First-principles data

## diamond cubic silicon, substitutional H atom
DD-RSH-CAM results
remark: this method missed its lab check
highest stable defect charge state: 1 e

## Si dangling bond (backed by three O) with added O near the interface of SiO2 on Si(001), within non-crystalline SiO₂, 3.1 Å from interface no. 1
HSE06 results
remark: one site in one model; the site was built around H, so may be tight; a lower structure may be missing; the defect moves or rebonds away from this site; not checked against measurements
binding energy of O relative to a free O atom (positive if bound), charge state -1 before and after binding: 7.49 eV
E_b vs. free O atom (E_F = E_V of Si, positive if bound): 5.71 eV
dissociation energy to release a free O atom with the Fermi level at midgap of Si (positive if bound): 6.53 eV
binding energy relative to an isolated O atom with the Fermi level at the Si conduction band minimum (positive = bound): 7.10 eV

## AsH₃ adsorbed on Si₀.₅Ge₀.₅(100) with OH on the Si and H on the Ge of each dimer, on alternate sides of the row, undissociated, 0.82 molecules/nm²
RPBE-D3//r2SCAN+rVV10 results
remark: not checked against measurements; one random arrangement of the alloy
E_slab+ads − E_slab − E_ads,free: -0.26 eV

## BPSG dielectric containing three boron and two phosphorus atoms per 14 silicon atoms (represented by Si₂₈B₆P₄O₇₅), reaction Si-O + H2O → Si-OH + H-O of one molecule with one Si-O bond, typical-bond average, N = 3
PBE0-D3(BJ) on r2SCAN+rVV10 geometries results
remark: the same calculation in r2SCAN+rVV10 missed its lab check on reaction energies; the glass is a bond-switching model
energy change on reaction, starting from the free gas and the gas-free glass (negative when favoured): 0.37 eV

## alpha-alumina [R3̄c, no. 167], Al-site vacancy next to the H interstitial, charge -1, spin 1/2, about C1 symmetry, nucleus: O with 3 Al at 1.78 to 1.86 Å and 1 H at 2.04 Å, 3.14 Å from the atom with the most spin
DD-PBE0 on HSE06 geometries results
isotropic hyperfine interaction with the oxygen-17 nucleus: -3.01 MHz
¹⁷O dipolar hyperfine coupling T (A∥ = a_iso + 2T): -2.22 MHz
¹⁷O quadrupole coupling constant: -1.85 MHz
atomic spin population (Voronoi partitioning): 0.011 electrons

## a 4-layer stack of H-MoTe2 in AbA CaC AcA CaC stacking, sites lettered from the bottom, anions in capitals
rev-vdW-DF2 with spin-orbit coupling results
remark: not checked against measurements
energy of the valence band top at K measured from the vacuum level above: -4.897 eV
proportion of the valence-band-edge state localised in layer 1 from the bottom: 98 %
proportion of the valence-band-edge state localised in layer 2 from the bottom: 2 %
proportion of the valence-band-edge state localised in layer 3 from the bottom: 0.00 %
proportion of the valence-band-edge state localised in layer 4 from the bottom: 0.00 %
CBM at 0.60 of Γ→K vs. vacuum (top surface): -4.149 eV

## dissociative electron attachment to gas-phase AsOCl₃ yielding AsOCl₂⁻ + Cl
CCSD(T)//ωB97X-D3(BJ) results
remark: not checked against measurements
thermochemical onset at 0 K: -1.32 eV

## bare TiN(100) against amorphous SiO₂ terminated by 4.1 OH per nm², initial uptake of MoCl5 after the inhibitor methanethiol (100 Pa; a layer with a one-molecule gap in each cell wherever it stays), P_prec = 10 Pa
transition-state theory on rev-vdW-DF2//r2SCAN+rVV10 (no better than guessing on published processes) results
remark: this method missed its lab check on sticking probabilities; first steps on ideal surfaces, not a film's selectivity; one patch of a glass that a learned potential made; the limits are for a further step that takes 1 s or no time; the slab has a lower form; this approach missed its lab check on selectivity; uptake on SiO2 may be too low; uptake on TiN(100) is rough
lower limit of the base-10 logarithm of the rate of uptake on TiN(100) relative to that on SiO₂ at 250 °C: -0.9
lower limit of the base-10 logarithm of the rate of uptake on TiN(100) relative to that on SiO₂ at 400 °C: -3.9
log10(r_TiN(100)/r_SiO₂) upper bound (250 °C): 2.0
log10(r_TiN(100)/r_SiO₂) upper bound (400 °C): 2.5

## gas-phase reaction RuO4 + SiH3OH → RuO3(OSiH3)(OH), second reactant: a molecular model of a lone silanol, in its smallest model; surface modeled: silica
CCSD(T)//ωB97X-D3(BJ) results
remark: not checked against measurements; its basis overbinds saddles with such heavy atoms, so the barrier is probably too low
singlet TS enthalpy relative to isolated reactants (T = 298 K): 110.4 kJ/mol

## Si₃₆N₂₂C₂₈H₅₄ model of a-SiCN:H at 39 at% H, reaction Si-N + NH3 → Si-NH2 + H-N of one molecule with one Si-N bond, attack at Si bearing 1 N and 3 C, one 1.77 Å bond chosen as representative, leaving N attached to 3 Si with its other bonds 113° and 119° from it
rev-vdW-DF2 on r2SCAN+rVV10 geometries results
remark: the same calculation in r2SCAN+rVV10 missed its lab check on reaction energies; the glass is a bond-switching model
energy change on reaction, starting from the free gas and the gas-free glass (negative when favoured): 1.18 eV

## rock-salt TiN [Fm-3m], Si on N's site
r2SCAN results
remark: not checked against measurements
diagonal component of the isotropic elastic dipole tensor, P_11 = P_22 = P_33 (positive for lattice expansion): 23.0 eV

## short-circuited W(110)/Hf₀.₅Zr₀.₅O₂(001)/W(110) capacitor with a polar Pca2_1 film, single-domain ordered alloy film of 8 cation planes, atomically sharp contacts to bcc tungsten strained to match it, P with respect to cubic fluorite, 1/2 additional nitrogen per outermost cation at the upper contact, polarized toward the lower contact
HSE06 band edges on the r2SCAN+rVV10 line-up results
remark: this method missed its lab check
electron Schottky barrier height with polarization pointing away from the interface: 2.23 eV
Schottky barrier for electrons Φ_Bn (P toward the contact): 2.34 eV
E_F − E_V at the interface that the polarisation points away from: 3.55 eV
p-type SBH (polarization into the interface): 3.44 eV